First-principles data

- EtOH adsorbed on InP(100)-(2×2), ending in P dimers with one H each, coverage 0.72 per nm², intact: r²SCAN+rVV10 closest nonbonded contact between adsorbate O and surface In 2.92 angstrom, largest C-O bond length change upon adsorption 0.010 angstrom